Computed values

We ran HSE06 on Os(Ga) in monoclinic IGZO (space group P2/m) (Ga and Zn ordered in rows, charge 0, spin 3/2, about Cs symmetry, nucleus: Os with 5 O at 1.95 to 2.22 Å, part of the defect and with the most spin) (remark: transition-metal guests' couplings missed their lab check; the orbital term is left out, and may be large; the isotropic part lacks core polarization; in a test radical the isotropic part was over 25% off the all-electron value) and found that its Os-189 anisotropic HFCC b (A∥ = a + 2b) is -31.8 MHz.